## cubic Au7Pb (Fm-3m)
PET-OMat-S (machine-learned potential) results
longitudinal speed of sound in a polycrystal: 2.503 km/s
transverse speed of sound in a polycrystal: 0.325 km/s
elastic Debye temperature: 41.33 K

## rhombohedral Ag2WBr6 (R-3), +1.5% biaxial strain in the (0001) plane
rev-vdW-DF2 results
volume: 27 Å³ per atom

## TiTlBr6 (R-3)
DFT-PBEsol results
lowest optical phonon at the zone centre (negative if imaginary): 31.41 cm⁻¹

## orthorhombic Ga2STe2 (Imm2)
DFT (r2SCAN) results
calculated band gap: 1.8 eV

## 3R-Lu2CCl2, +2% uniaxial strain along [1-100]
HSE06+D3(BJ) results
calculated smallest direct gap: 1.839 eV

## monoclinic Co5Cu (P2/m), +3% biaxial strain in the (010) plane
DFT-PBEsol results
density of states within about 0.2 eV of the Fermi level: 1.073 states/eV per atom
spin polarisation near the Fermi level: -70.75 %
largest spin moment on one atom: 1.655 μB
mean in-plane stress, positive in tension: 11.24 GPa

## hexagonal W3VSe8 (P-6m2), +1.6% biaxial strain in the (10-10) plane, other dimensions held
r²SCAN+D3(BJ) results
largest spin moment on one atom: 1.095 μB

## hexagonal MgZnSe2 (P-6m2), +1% uniaxial strain along [0001]
PET-MAD-S 1.6+D3(BJ) (machine-learned potential) results
lowest optical phonon at the zone centre (negative if imaginary): -107.7 cm⁻¹